Formula & Symmetry & System & Functional & Remark & Result \\
\hline
Sr$_{2}$AlGeAs & P$\bar{1}$, triclinic & neutral germanium-on-aluminum antisite, periodic cell with 30 atoms & r2SCAN meta-GGA & - & mean outward shift of the defect site's first shell of neighbours 0.006 Å; largest shift of a host atom 0.104 Å \\
Ir$_{5}$Rh$_{3}$ & Cmmm, orthorhombic & neutral missing rhodium atom (next to 8 Ir and 4 Rh), periodic cell with 32 atoms & HSE06 hybrid DFT & - & density of states within about 0.4 eV of the Fermi level 0.796 states/eV per atom \\
Ti$_{3}$WIr$_{2}$ (110) surface & P4/mmm, tetragonal & slab thickness = 8.8 Å & DFT (PBEsol) & - & surface energy 2.46 J/m2 \\
Sc3Cu3SiGe2 & P31m & Au substituting for Cu, 1 in 9 & mBEEF & - & density of states within about 0.4 eV of the Fermi level 0.216 states/eV per atom \\
TaNbMoP$_{3}$ (010) surface & Cm, monoclinic & slab thickness = 9.8 Å & HSE03+SOC & - & calculated band gap 0.00 eV \\
Ca2Pd6Sn & P-3 & neutral Ca-on-Pd antisite, 27-atom cell, from the pure elements & r2SCAN meta-GGA & - & formation energy 0.19 eV \\
KScIn$_{2}$Br$_{6}$ & R3, rhombohedral & neutral missing indium atom (site 1 of 2), vs. pure elements, 30 atoms/cell & PET-OMat-S (machine-learned potential) & - & formation energy 1.03 eV \\
CsBr$_{2}$ (110) surface & I4/mmm, tetragonal & slab thickness = 13.8 Å & r2SCAN meta-GGA & - & electron affinity 3.64 eV \\
Pb$_{2}$FeTaO$_{6}$ (100) surface & I4/m, tetragonal & slab thickness = 11.2 Å & r²SCAN+rVV10 & not the ground state; doubtful: it includes the strain energy of another functional's geometry & surface energy 1.30 J/m2 \\
MgCd$_{5}$S$_{2}$Te$_{4}$ & Cm, monoclinic & neutral missing tellurium atom (site 3 of 4), vs. pure elements, 24 atoms/cell & r²SCAN+SOC & doubtful: it includes the strain energy of another functional's geometry & formation energy 2.70 eV \\
TiVAl2 & I4/mmm & (100) surface, 11.6 Å film & HSE06 hybrid DFT & - & density of states within about 0.2 eV of the Fermi level 0.487 states/eV per atom \\
double perovskite La$_{2}$NiTiO$_{6}$ (010) surface & - & slab thickness = 11.1 Å & WC & - & magnetic moment 0.20 μB/atom \\